We ran RPBE//r2SCAN+rVV10 on (cyclopentadienyl)tris(dimethylamido)hafnium adsorbed on clean copper (111) surface (A = 0.88 nm² per cell) (remark: not checked against measurements; crowded by its periodic images) and found that its ΔE_ads for the molecularly adsorbed state (negative = stable) is 2.19 eV.

We ran ωB97M-V//r2SCAN+rVV10 on bis(tert-butylimido)bis(dimethylamido)molybdenum adsorbed on a full inhibitor layer of acetic acid (bound by AcOH + NH2* → C2H3O2* + NH3; 4.3 per nm²) on NH2/NH-terminated amorphous Si3N4 (4.3 NH2/nm², 4.3 NH/nm²) (A = 1.16 nm² per cell) (remark: not checked against measurements; crowded by its periodic images; one patch of a glass that a learned potential made; the slab has a lower form) and found that its ΔE_ads for the molecularly adsorbed state (negative = stable) is -1.07 eV.

When methylsilane adsorbed on a-HfO2 (6.7 OH/nm²) (A = 1.19 nm² per cell) is calculated with ωB97M-V//r2SCAN+rVV10 (remark: not checked against measurements; one patch of a glass that a learned potential made), the ΔE_ads for the molecularly adsorbed state (negative = stable) is -0.66 eV.

When 1-hexene adsorbed on clean tungsten (110) surface (A = 1.13 nm² per cell) is calculated with rev-vdW-DF2//r2SCAN+rVV10 (remark: this method missed its lab check on desorption), the ΔE_ads for the molecularly adsorbed state (negative = stable) is -2.09 eV.

We ran optB88-vdW//r2SCAN+rVV10 on (2,4-dimethylpentadienyl)(ethylcyclopentadienyl)ruthenium adsorbed on a full inhibitor layer of acetic acid (bound by AcOH → C2H3O2* + ½ H2; 5.6 per nm²), less one molecule per cell, on bare TiN(100) (1.78 nm² cell) (remark: not checked against measurements) and found that its ΔE_ads for the molecularly adsorbed state (negative = stable) is -1.45 eV.

We ran rev-vdW-DF2//r2SCAN+rVV10 on RuO4 adsorbed on a full inhibitor layer of benzenethiol (bound by PhSH → C6H5* + S* + ½ H2; 1.9 per nm²) on clean ruthenium (0001) surface (A = 1.57 nm² per cell) (remark: not checked against measurements; the inhibitors move aside, over an unknown barrier) and found that its ΔE_ads for the molecularly adsorbed state (negative = stable) is -2.45 eV.

When bis(ethylcyclopentadienyl)ruthenium adsorbed on a full inhibitor layer of (dimethylamino)trimethylsilane (bound by SiMe3(NMe2) + H* → SiC3H9* + C2H7N; 2.5 per nm²), less one molecule per cell, on disordered RuO2 layer on Ru(0001), with 3.8 OH per nm² (a model of ruthenium's native oxide) (1.57 nm² cell) is calculated with rev-vdW-DF2//r2SCAN+rVV10 (remark: not checked against measurements; its electronic state is in doubt; one patch of a glass that a learned potential made), the ΔE_ads for the molecularly adsorbed state (negative = stable) is -0.76 eV.

We ran rev-vdW-DF2//r2SCAN+rVV10 on H2 adsorbed on methylated amorphous SiO2 (a model of SiOCH), with 2.8 Si-CH3 and 1.4 OH per nm², carrying the product of Ru(chd)(CO)3 → Ru(chd)(CO)2* + CO (A = 1.45 nm² per cell) (remark: not checked against measurements; one patch of a glass that a learned potential made; the slab may have a lower form) and found that its ΔE_ads for the molecularly adsorbed state (negative = stable) is -0.09 eV.